Pt3Cu2 in P3m1 by DFT-r2SCAN → net magnetization 0.00 Bohr magnetons per atom